Relaxed structures from a DFT study of a vacancy of Zn in ZnTe (F-43m)

They can include metastable forms and reference structures, such as a clean host or a free molecule. Learned potentials proposed many of the starting structures, and made any amorphous part.

A periodic cell (Te128Zn127), relaxed in r2SCAN:
255
Lattice="-12.2286 12.2286 12.2286 12.2286 -12.2286 12.2286 12.2286 12.2286 -12.2286" pbc="T T T"
Te 10.785 13.663 -10.786
Zn 12.285 9.228 -9.224
Zn 9.221 12.289 -9.222
Te 13.754 7.652 -7.651
Te 10.7 10.703 -7.663
Te 7.645 7.647 -7.646
Te 7.647 13.755 -7.648
Zn 6.116 6.117 -6.117
Zn 12.229 6.123 -6.122
Zn 9.182 9.184 -6.128
Zn 6.12 12.229 -6.12
Te 7.643 4.587 -4.587
Te 13.756 4.589 -4.588
Te 19.874 4.58 -4.582
Te 4.586 7.642 -4.586
Te 10.699 7.646 -4.589
Te 7.644 10.7 -4.588
Te 4.586 13.758 -4.586
Zn 6.106 3.057 -3.057
Zn 12.228 3.058 -3.058
Zn 3.056 6.104 -3.057
Zn 9.172 6.116 -3.06
Zn 15.287 6.111 -3.056
Zn 6.115 9.171 -3.059
Zn 12.23 9.173 -3.061
Zn 3.057 12.228 -3.057
Zn 9.172 12.231 -3.061
Zn 6.111 15.288 -3.056
Zn 18.356 3.044 -3.046
Zn 3.044 18.36 -3.044
Te 7.638 1.527 -1.527
Te 13.758 1.529 -1.529
Te 4.579 4.577 -1.527
Te 10.699 4.586 -1.529
Te 16.817 4.581 -1.528
Te 1.527 7.635 -1.526
Te 7.64 7.64 -1.529
Te 13.758 7.642 -1.529
Te 4.585 10.699 -1.529
Te 10.699 10.7 -1.53
Te 1.528 13.759 -1.528
Te 7.641 13.758 -1.529
Te 4.581 16.82 -1.528
Te 1.524 19.896 -1.524
Zn 3.005 3 -0.061
Zn 6.091 0 -0.001
Zn 12.229 0 0
Zn 18.366 -0.001 0
Zn 9.167 3.055 -0.002
Zn 15.289 3.055 0.003
Zn 0 6.087 -0.001
Zn 6.107 6.106 -0.003
Zn 12.228 6.114 0
Zn 3.054 9.166 -0.002
Zn 9.17 9.17 -0.001
Zn 0 12.229 0
Zn 6.113 12.228 0
Zn 3.054 15.291 0.003
Zn -0.002 18.37 0.001
Zn 21.453 2.999 0.056
Te 1.439 -1.439 1.443
Te 7.637 -1.527 1.528
Te 13.758 -1.529 1.53
Te 19.89 -1.525 1.528
Te 4.564 1.524 1.526
Te 10.698 1.529 1.53
Te 16.819 1.526 1.528
Te 1.525 4.56 1.524
Te 7.638 4.582 1.529
Te 13.757 4.586 1.53
Te 19.88 4.574 1.527
Te -1.527 7.635 1.527
Te 4.581 7.636 1.528
Te 10.699 7.642 1.529
Te 1.528 10.698 1.529
Te 7.641 10.698 1.529
Te -1.529 13.759 1.529
Te 4.585 13.757 1.529
Te 1.526 16.821 1.527
Te -1.527 19.896 1.526
Zn 18.357 -3.045 3.046
Zn 3.006 -0.06 3.004
Zn -0.056 2.999 3.002
Zn 6.099 3.044 3.046
Zn 3.044 6.096 3.044
Zn -3.046 18.36 3.045
Zn 6.107 -3.057 3.057
Zn 12.229 -3.059 3.059
Zn 9.168 -0.003 3.056
Zn 15.289 0.002 3.057
Zn 12.228 3.058 3.06
Zn 18.349 3.056 3.058
Zn -3.056 6.105 3.056
Zn 9.169 6.112 3.056
Zn 15.284 6.116 3.06
Zn -0.003 9.166 3.055
Zn 6.111 9.168 3.056
Zn 12.225 9.173 3.061
Zn -3.058 12.229 3.058
Zn 3.057 12.228 3.058
Zn 9.172 12.226 3.061
Zn 0.001 15.291 3.056
Zn 6.114 15.285 3.059
Zn 3.055 18.352 3.057
Te 7.642 -4.588 4.588
Te 13.757 -4.589 4.589
Te 4.578 -1.527 4.579
Te 10.699 -1.53 4.588
Te 16.816 -1.529 4.584
Te 1.526 1.523 4.565
Te 7.639 1.528 4.583
Te 13.757 1.529 4.588
Te -1.527 4.574 4.576
Te 4.581 4.58 4.582
Te 10.699 4.589 4.59
Te 16.813 4.587 4.588
Te -4.586 7.641 4.587
Te 1.527 7.637 4.581
Te 7.641 7.641 4.586
Te 13.756 7.647 4.59
Te -1.53 10.699 4.586
Te 4.587 10.698 4.588
Te 10.701 10.701 4.591
Te -4.587 13.758 4.587
Te 1.528 13.758 4.586
Te 7.645 13.756 4.589
Te -1.529 16.819 4.583
Te 4.585 16.815 4.586
Zn 6.116 -6.118 6.117
Zn 12.232 -6.124 6.122
Zn 3.057 -3.057 6.108
Zn 9.173 -3.061 6.118
Zn 15.287 -3.058 6.114
Zn -0.001 -0.001 6.09
Zn 6.107 -0.002 6.108
Zn 12.228 -0.001 6.116
Zn 3.045 3.044 6.1
Zn -3.058 3.056 6.108
Zn 9.169 3.056 6.113
Zn 15.284 3.059 6.118
Zn -6.118 6.117 6.117
Zn -0.002 6.104 6.106
Zn 6.111 6.111 6.112
Zn 12.227 6.124 6.123
Zn -3.059 9.172 6.116
Zn 3.055 9.168 6.112
Zn 9.171 9.172 6.121
Zn -6.12 12.232 6.12
Zn -0.001 12.229 6.114
Zn 6.12 12.227 6.121
Zn -3.057 15.289 6.112
Zn 3.057 15.285 6.116
Te 4.586 -4.588 7.644
Te 10.7 -4.593 7.647
Te 1.527 -1.527 7.638
Te 7.641 -1.53 7.642
Te 13.757 -1.53 7.644
Te -1.528 1.527 7.638
Te 4.582 1.528 7.64
Te 10.699 1.529 7.644
Te -4.588 4.587 7.644
Te 1.528 4.581 7.639
Te 7.642 4.586 7.643
Te 13.756 4.591 7.648
Te -7.647 7.647 7.647
Te -1.53 7.639 7.639
Te 4.584 7.641 7.642
Te -4.59 10.7 7.645
Te 1.528 10.698 7.642
Te 7.648 10.701 7.649
Te -7.648 13.756 7.648
Te -1.53 13.758 7.642
Te 4.588 13.756 7.646
Te 13.755 -7.653 7.651
Te 10.701 7.654 7.653
Te 10.702 13.752 7.664
Zn 9.183 -6.133 9.184
Zn 6.116 -3.061 9.173
Zn 12.231 -3.063 9.174
Zn 3.055 -0.003 9.168
Zn 9.17 -0.001 9.172
Zn -0.004 3.055 9.168
Zn 6.112 3.056 9.17
Zn 12.225 3.062 9.174
Zn -3.06 6.116 9.173
Zn 3.056 6.111 9.17
Zn 9.171 6.123 9.173
Zn -6.129 9.184 9.183
Zn -0.001 9.169 9.17
Zn 6.12 9.171 9.172
Zn 12.172 9.23 9.225
Zn -3.062 12.231 9.173
Zn 3.06 12.225 9.173
Zn 9.222 12.167 9.222
Zn -9.222 12.292 9.222
Te 10.704 -7.669 10.704
Te 7.647 -4.592 10.701
Te 4.586 -1.53 10.7
Te 10.7 -1.531 10.7
Te 1.529 1.529 10.699
Te 7.642 1.529 10.7
Te -1.53 4.586 10.7
Te 4.588 4.588 10.7
Te 10.701 4.593 10.702
Te -4.59 7.647 10.701
Te 1.528 7.642 10.699
Te 7.65 7.652 10.702
Te -7.664 10.705 10.702
Te -1.53 10.699 10.7
Te 4.59 10.701 10.702
Te 7.663 13.752 10.702
Te 10.784 10.79 10.789
Te -10.787 13.666 10.787
Zn 6.122 -6.125 12.23
Zn 3.059 -3.06 12.229
Zn 9.174 -3.063 12.232
Zn 0 0 12.228
Zn 6.114 0 12.229
Zn -3.06 3.059 12.229
Zn 3.058 3.058 12.229
Zn 9.173 3.062 12.227
Zn -6.124 6.124 12.23
Zn 0 6.114 12.229
Zn 6.122 6.123 12.228
Zn -3.061 9.173 12.232
Zn 3.061 9.173 12.227
Zn 9.222 9.228 12.172
Zn -9.225 9.23 12.285
Te 4.589 -4.59 13.758
Te 1.529 -1.53 13.758
Te 7.643 -1.53 13.758
Te -1.53 1.529 13.758
Te 4.586 1.529 13.758
Te -4.59 4.589 13.758
Te 1.529 4.585 13.758
Te 7.646 4.591 13.757
Te -1.529 7.642 13.759
Te 4.588 7.646 13.758
Te -7.653 7.654 13.756
Zn 6.113 -3.057 15.288
Zn 3.056 0.002 15.29
Zn 0.002 3.055 15.29
Zn 6.116 3.06 15.285
Zn -3.057 6.112 15.289
Zn 3.059 6.115 15.286
Te 4.583 -1.529 16.818
Te 1.527 1.527 16.819
Te -1.529 4.581 16.819
Te 4.586 4.586 16.814
Zn 3.045 -3.045 18.358
Zn 0 0 18.366
Zn -3.046 3.044 18.358
Zn 3.057 3.057 18.351
Te 1.526 -1.524 19.893
Zn 0.058 2.999 21.453

A periodic cell (Te128Zn127, net moment 2 μB), relaxed in r2SCAN:
255
Lattice="-12.2286 12.2286 12.2286 12.2286 -12.2286 12.2286 12.2286 12.2286 -12.2286" pbc="T T T"
Zn 12.242 9.227 -9.225
Te 13.75 7.664 -7.663
Te 10.688 10.708 -7.66
Zn 6.115 6.117 -6.117
Zn 12.225 6.13 -6.129
Zn 9.174 9.182 -6.128
Zn 12.226 12.226 -6.139
Zn 9.172 15.282 -6.127
Te 7.649 4.59 -4.59
Te 13.755 4.595 -4.595
Te 19.873 4.58 -4.58
Te 4.585 7.642 -4.585
Te 10.7 7.65 -4.591
Te 7.641 10.7 -4.587
Te 4.583 13.758 -4.584
Te 10.7 13.754 -4.593
Zn 6.117 3.062 -3.062
Zn 12.226 3.062 -3.063
Zn 3.059 6.104 -3.058
Zn 9.174 6.119 -3.061
Zn 15.283 6.117 -3.059
Zn 6.114 9.171 -3.059
Zn 12.23 9.175 -3.062
Zn 3.056 12.227 -3.055
Zn 9.171 12.23 -3.063
Zn 6.113 15.287 -3.058
Zn 18.348 3.049 -3.048
Zn 3.051 18.359 -3.048
Te 7.644 1.529 -1.529
Te 13.755 1.531 -1.532
Te 19.877 1.524 -1.523
Te 4.591 4.583 -1.531
Te 10.701 4.589 -1.53
Te 16.812 4.585 -1.53
Te 1.527 7.632 -1.526
Te 7.644 7.644 -1.529
Te 13.757 7.645 -1.529
Te 4.584 10.698 -1.527
Te 10.7 10.702 -1.53
Te 1.528 13.759 -1.527
Te 7.642 13.757 -1.529
Te 4.584 16.819 -1.529
Te 1.528 19.893 -1.523
Zn 3.018 3.001 -0.09
Zn 6.102 0 -0.001
Zn 12.228 0 0
Zn 18.353 -0.004 0.004
Zn 9.171 3.057 -0.002
Zn 15.284 3.057 0.003
Zn 0.001 6.086 0.001
Zn 6.114 6.11 -0.004
Zn 12.227 6.117 0.001
Zn 18.348 6.104 0.001
Zn 3.055 9.164 -0.002
Zn 9.171 9.173 -0.001
Zn 0 12.228 0
Zn 6.113 12.227 0
Zn 3.056 15.291 0.002
Zn 9.169 15.286 0
Zn -0.003 18.369 0.002
Zn 21.444 2.997 0.052
Te 22.994 1.417 1.446
Te 1.466 -1.46 1.459
Te 7.646 -1.527 1.527
Te 13.755 -1.53 1.53
Te 19.871 -1.531 1.533
Te 4.577 1.534 1.518
Te 10.701 1.531 1.532
Te 16.811 1.528 1.528
Te 1.533 4.553 1.512
Te 7.646 4.587 1.53
Te 13.755 4.59 1.532
Te 19.877 4.571 1.526
Te -1.527 7.633 1.525
Te 4.584 7.636 1.529
Te 10.7 7.646 1.53
Te 1.529 10.697 1.528
Te 7.642 10.699 1.53
Te -1.528 13.759 1.527
Te 4.586 13.758 1.53
Te 1.527 16.822 1.525
Zn 3.024 -0.027 3.001
Zn 21.424 0.059 3.01
Zn -0.037 2.993 2.986
Zn 6.109 3.05 3.046
Zn 3.046 6.092 3.039
Zn 6.114 -3.054 3.054
Zn 12.23 -3.063 3.063
Zn 18.343 -3.051 3.052
Zn 9.173 -0.002 3.059
Zn 15.284 0.002 3.059
Zn 12.228 3.063 3.064
Zn 18.342 3.057 3.058
Zn 9.173 6.117 3.059
Zn 15.282 6.12 3.063
Zn -0.003 9.165 3.052
Zn 6.112 9.168 3.057
Zn 12.226 9.176 3.063
Zn -3.057 12.23 3.055
Zn 3.058 12.228 3.058
Zn 9.172 12.226 3.062
Zn 0.001 15.291 3.053
Zn 6.115 15.286 3.06
Zn 3.053 18.356 3.051
Te 7.644 -4.587 4.587
Te 13.754 -4.594 4.594
Te 19.869 -4.583 4.584
Te 4.578 -1.525 4.571
Te 10.701 -1.532 4.59
Te 16.808 -1.53 4.587
Te 1.527 1.522 4.565
Te 7.644 1.531 4.584
Te 13.754 1.53 4.59
Te 19.864 1.527 4.585
Te -1.524 4.56 4.561
Te 4.585 4.581 4.58
Te 10.702 4.597 4.597
Te 16.81 4.588 4.589
Te -4.584 7.638 4.583
Te 1.528 7.632 4.576
Te 7.644 7.645 4.59
Te 13.757 7.652 4.595
Te -1.528 10.698 4.582
Te 4.588 10.698 4.59
Te 10.701 10.704 4.594
Te -4.583 13.758 4.584
Te 1.528 13.758 4.583
Te 7.645 13.757 4.593
Te -1.528 16.82 4.579
Te 4.583 16.82 4.584
Zn 6.116 -6.116 6.117
Zn 12.234 -6.131 6.131
Zn 3.053 -3.051 6.102
Zn 9.175 -3.062 6.12
Zn 15.284 -3.06 6.117
Zn 6.109 0.002 6.105
Zn 12.229 -0.001 6.119
Zn 18.341 -0.001 6.112
Zn 3.05 3.047 6.098
Zn 9.172 3.06 6.117
Zn 15.283 3.061 6.119
Zn -6.116 6.117 6.116
Zn -0.002 6.096 6.095
Zn 6.113 6.112 6.111
Zn 12.228 6.133 6.132
Zn -3.056 9.169 6.112
Zn 3.053 9.165 6.109
Zn 9.174 9.176 6.126
Zn -6.114 12.233 6.117
Zn -0.002 12.228 6.111
Zn 6.12 12.228 6.124
Zn -3.055 15.29 6.109
Zn 3.054 15.288 6.112
Zn 9.184 15.27 6.135
Te 4.584 -4.584 7.638
Te 1.527 -1.525 7.636
Te 7.64 -1.53 7.639
Te 13.755 -1.531 7.647
Te 4.584 1.529 7.639
Te 10.7 1.53 7.646
Te -4.585 4.584 7.64
Te 1.527 4.579 7.636
Te 7.644 4.59 7.645
Te 13.756 4.593 7.65
Te -7.643 7.648 7.646
Te -1.527 7.632 7.632
Te 4.582 7.64 7.64
Te -4.583 10.699 7.641
Te 1.526 10.696 7.639
Te -7.635 13.76 7.643
Te -1.528 13.759 7.64
Te 4.583 13.759 7.644
Te 13.756 -7.663 7.662
Te 10.7 -4.596 7.651
Te 10.705 7.669 7.668
Te 7.649 10.703 7.658
Zn 12.296 -9.242 9.241
Zn 9.185 -6.137 9.188
Zn 6.115 -3.06 9.172
Zn 12.231 -3.065 9.177
Zn 3.057 -0.002 9.167
Zn 9.169 0 9.172
Zn -0.003 3.052 9.166
Zn 6.114 3.058 9.171
Zn 12.226 3.063 9.177
Zn -3.057 6.112 9.169
Zn 3.054 6.11 9.168
Zn 9.173 6.128 9.176
Zn -6.119 9.183 9.178
Zn -0.001 9.164 9.165
Zn 6.114 9.172 9.172
Zn 12.198 9.243 9.233
Zn -3.058 12.231 9.171
Zn 3.055 12.226 9.171
Zn 9.214 12.183 9.23
Zn -9.208 12.321 9.225
Te 10.706 -7.677 10.709
Te 7.646 -4.594 10.7
Te 4.587 -1.53 10.7
Te 10.698 -1.532 10.7
Te 1.529 1.527 10.699
Te 7.642 1.529 10.7
Te -1.529 4.583 10.699
Te 4.584 4.585 10.699
Te 10.701 4.594 10.703
Te -4.584 7.645 10.698
Te 1.526 7.639 10.698
Te 7.638 7.647 10.702
Te -7.651 10.71 10.693
Te -1.527 10.697 10.697
Te 4.582 10.701 10.7
Te 10.763 10.778 10.804
Te -10.784 13.638 10.815
Zn 3.058 -3.058 12.23
Zn 9.172 -3.063 12.232
Zn 0 0 12.229
Zn 6.114 0 12.23
Zn 3.057 3.056 12.23
Zn 9.172 3.063 12.227
Zn -6.12 6.124 12.226
Zn 0 6.109 12.229
Zn 6.113 6.119 12.23
Zn -3.056 9.17 12.231
Zn 3.055 9.17 12.227
Zn 9.195 9.22 12.178
Zn -9.204 9.228 12.255
Te 4.588 -4.59 13.759
Te 1.529 -1.528 13.76
Te 7.643 -1.531 13.758
Te -1.531 1.528 13.76
Te 4.585 1.528 13.759
Te -4.589 4.59 13.759
Te 1.527 4.582 13.76
Te 7.642 4.588 13.757
Te -1.527 7.639 13.76
Te 4.58 7.642 13.759
Te -7.65 7.658 13.753
Te 10.689 7.66 13.751
Zn 9.173 -6.127 15.282
Zn 6.113 -3.057 15.289
Zn 3.056 0.002 15.293
Zn 0.002 3.051 15.293
Zn 6.115 3.059 15.286
Zn -3.054 6.109 15.29
Zn 3.055 6.112 15.288
Zn 9.174 6.128 15.277
Te 4.585 -1.529 16.82
Te 1.527 1.526 16.824
Te -1.529 4.578 16.824
Te 4.585 4.586 16.815
Zn 3.047 -3.039 18.363
Zn 0.001 -0.001 18.37
Zn 3.06 3.058 18.352
Te 1.536 -1.512 19.901
Te -1.522 1.52 19.904

A periodic cell (Te128Zn127, net moment 2 μB), relaxed in HSE06:
255
Lattice="-12.2927 12.2927 12.2927 12.2927 -12.2927 12.2927 12.2927 12.2927 -12.2927" pbc="T T T"
Te 13.807 10.775 -10.769
Te 10.85 13.661 -10.85
Zn 12.263 9.261 -9.224
Zn 9.247 12.379 -9.246
Te 7.679 7.687 -7.679
Te 13.825 7.708 -7.696
Te 10.732 10.774 -7.679
Te 7.67 13.834 -7.671
Zn 12.286 6.161 -6.152
Zn 12.291 12.291 -6.153
Zn 6.144 6.148 -6.144
Zn 9.216 9.228 -6.144
Zn 6.141 12.294 -6.141
Te 7.685 4.612 -4.61
Te 13.829 4.62 -4.617
Te 4.605 7.679 -4.605
Te 10.754 7.689 -4.608
Te 7.676 10.757 -4.602
Te 4.604 13.832 -4.604
Zn 6.142 3.077 -3.076
Zn 12.291 3.078 -3.078
Zn 18.445 3.071 -3.066
Zn 3.071 6.131 -3.071
Zn 9.217 6.148 -3.073
Zn 15.366 6.148 -3.072
Zn 6.141 9.216 -3.07
Zn 12.293 9.222 -3.07
Zn 3.07 12.292 -3.07
Zn 9.218 12.296 -3.074
Zn 6.145 15.369 -3.073
Zn 3.077 18.446 -3.078
Te 7.682 1.538 -1.537
Te 13.828 1.54 -1.54
Te 19.982 1.543 -1.523
Te 4.59 4.585 -1.534
Te 10.756 4.611 -1.537
Te 16.903 4.609 -1.537
Te 1.533 7.67 -1.533
Te 7.673 7.675 -1.534
Te 13.83 7.684 -1.535
Te 4.604 10.753 -1.533
Te 10.753 10.757 -1.534
Te 1.534 13.832 -1.534
Te 7.679 13.831 -1.534
Te 4.607 16.908 -1.535
Te 1.54 19.983 -1.54
Zn 3 2.995 -0.072
Zn 6.138 -0.001 0
Zn 12.292 0.002 0
Zn 18.445 -0.001 0.001
Zn 9.217 3.072 -0.001
Zn 15.366 3.072 0.002
Zn -0.001 6.115 0
Zn 6.128 6.128 -0.004
Zn 12.292 6.146 0
Zn 3.068 9.21 -0.002
Zn 9.213 9.216 -0.002
Zn 0 12.29 0
Zn 6.142 12.292 -0.001
Zn 3.071 15.37 0.001
Zn -0.001 18.454 0.001
Zn 21.585 2.995 0.066
Te 7.686 -1.532 1.536
Te 13.827 -1.536 1.54
Te 4.601 1.543 1.523
Te 10.757 1.54 1.541
Te 16.902 1.538 1.538
Te 1.526 4.566 1.525
Te 7.682 4.61 1.537
Te 13.828 4.611 1.538
Te 19.996 4.583 1.533
Te -1.534 7.67 1.533
Te 4.601 7.671 1.538
Te 10.754 7.684 1.536
Te 1.537 10.753 1.538
Te 7.678 10.754 1.536
Te -1.535 13.831 1.535
Te 4.608 13.831 1.538
Te 1.534 16.91 1.535
Te -1.541 19.983 1.542
Te 19.971 -1.518 1.561
Zn -0.066 2.995 3.001
Zn 6.146 -3.063 3.07
Zn 12.294 -3.077 3.08
Zn 18.436 -3.065 3.077
Zn 3.053 0.026 3.055
Zn 9.221 0.001 3.077
Zn 15.366 0.003 3.074
Zn 6.139 3.07 3.065
Zn 12.293 3.079 3.079
Zn 18.443 3.076 3.076
Zn -3.071 6.131 3.071
Zn 3.054 6.116 3.054
Zn 9.218 6.148 3.073
Zn 15.367 6.148 3.074
Zn -0.002 9.21 3.068
Zn 6.14 9.214 3.07
Zn 12.291 9.222 3.071
Zn -3.07 12.291 3.07
Zn 3.074 12.291 3.074
Zn 9.215 12.293 3.07
Zn 0 15.369 3.072
Zn 6.143 15.371 3.072
Zn -3.079 18.445 3.079
Zn 3.066 18.453 3.067
Te 7.679 -4.606 4.609
Te 13.826 -4.618 4.619
Te 4.595 -1.53 4.597
Te 10.756 -1.539 4.615
Te 16.895 -1.536 4.616
Te 1.523 1.543 4.604
Te 7.682 1.541 4.61
Te 13.827 1.539 4.613
Te -1.534 4.583 4.589
Te 4.607 4.607 4.608
Te 10.756 4.622 4.619
Te 16.9 4.612 4.611
Te -4.606 7.678 4.605
Te 1.537 7.67 4.602
Te 7.683 7.686 4.614
Te 13.831 7.69 4.609
Te -1.534 10.753 4.605
Te 4.614 10.755 4.615
Te 10.756 10.761 4.606
Te -4.604 13.832 4.604
Te 1.537 13.831 4.609
Te 7.683 13.834 4.61
Te -1.536 16.907 4.608
Te 4.605 16.914 4.606
Zn 6.148 -6.146 6.149
Zn 3.07 -3.063 6.148
Zn 6.141 0.007 6.141
Zn -3.076 3.076 6.143
Zn 3.066 3.07 6.14
Zn 9.22 3.078 6.149
Zn 15.365 3.076 6.147
Zn -6.145 6.148 6.145
Zn -0.005 6.127 6.128
Zn 6.143 6.147 6.144
Zn -3.071 9.216 6.142
Zn 3.069 9.213 6.14
Zn 9.222 9.23 6.145
Zn -6.142 12.294 6.141
Zn -0.002 12.291 6.143
Zn -3.074 15.368 6.146
Zn 3.072 15.371 6.143
Zn 12.296 -6.164 6.163
Zn 9.222 -3.079 6.153
Zn 15.362 -3.077 6.151
Zn 12.293 -0.001 6.15
Zn 12.299 6.162 6.154
Zn 6.151 12.3 6.151
Te 7.685 -7.685 7.685
Te 4.609 -4.606 7.68
Te 10.755 -4.622 7.691
Te 1.536 -1.532 7.687
Te 7.678 -1.538 7.678
Te 13.826 -1.539 7.688
Te -1.538 1.538 7.683
Te 4.609 1.541 7.683
Te 10.755 1.539 7.685
Te -4.611 4.612 7.685
Te 1.536 4.609 7.682
Te 7.687 4.621 7.687
Te 13.828 4.615 7.685
Te -7.68 7.688 7.68
Te -1.535 7.674 7.674
Te 4.613 7.686 7.684
Te 10.76 7.71 7.699
Te -4.604 10.756 7.677
Te 1.535 10.753 7.678
Te 7.696 10.762 7.697
Te -7.671 13.835 7.67
Te -1.535 13.831 7.68
Te 4.61 13.834 7.683
Zn 9.239 -6.176 9.239
Zn 6.153 -3.079 9.224
Zn 12.294 -3.083 9.225
Zn 3.077 0 9.223
Zn 9.218 -0.001 9.219
Zn -0.002 3.072 9.218
Zn 6.149 3.078 9.221
Zn 12.292 3.077 9.221
Zn -3.074 6.149 9.218
Zn 3.072 6.148 9.219
Zn 9.226 6.16 9.226
Zn -6.147 9.23 9.217
Zn -0.003 9.216 9.213
Zn 6.144 9.23 9.223
Zn 12.324 9.262 9.225
Zn -3.075 12.296 9.219
Zn 3.07 12.293 9.216
Zn 9.237 12.321 9.237
Zn -9.25 12.388 9.249
Te -7.683 10.777 10.732
Te 10.768 -7.728 10.767
Te 7.691 -4.623 10.756
Te 4.614 -1.539 10.757
Te 10.755 -1.54 10.755
Te 1.54 1.54 10.757
Te 7.684 1.538 10.756
Te -1.538 4.612 10.756
Te 4.617 4.621 10.756
Te 10.758 4.618 10.758
Te -4.61 7.69 10.754
Te 1.534 7.684 10.755
Te 7.697 7.708 10.76
Te -1.536 10.756 10.753
Te 4.605 10.761 10.757
Te 10.767 10.771 10.771
Zn 6.164 -6.165 12.297
Zn 3.079 -3.077 12.295
Zn 9.224 -3.083 12.295
Zn -0.001 0.002 12.293
Zn 6.15 -0.001 12.294
Zn -3.079 3.079 12.292
Zn 3.078 3.079 12.294
Zn 9.221 3.077 12.292
Zn -0.001 6.146 12.293
Zn -6.155 6.163 12.286
Zn 6.152 6.161 12.3
Zn -3.072 9.222 12.294
Zn 3.07 9.222 12.292
Zn -9.229 9.264 12.262
Zn 9.223 9.259 12.325
Te 4.619 -4.619 13.827
Te 1.539 -1.536 13.828
Te 7.687 -1.54 13.826
Te -1.541 1.541 13.828
Te 4.612 1.538 13.827
Te -4.62 4.622 13.829
Te 1.537 4.611 13.829
Te 7.684 4.615 13.828
Te -7.7 7.711 13.825
Te -1.536 7.684 13.83
Te 4.607 7.689 13.831
Zn 6.151 -3.077 15.363
Zn 3.074 0.003 15.367
Zn 0.001 3.072 15.367
Zn 6.147 3.076 15.366
Zn -3.073 6.149 15.367
Zn 3.072 6.148 15.368
Te 4.616 -1.536 16.896
Te 1.537 1.538 16.903
Te -1.538 4.61 16.903
Te 4.61 4.613 16.9
Zn 3.076 -3.063 18.438
Zn 0 -0.001 18.446
Zn -3.066 3.07 18.446
Zn 3.076 3.077 18.443
Te 1.56 -1.516 19.974
Te -1.523 1.544 19.983
Te 1.533 4.586 19.993
Zn 0.073 2.996 21.583
Te 1.438 1.371 23.145
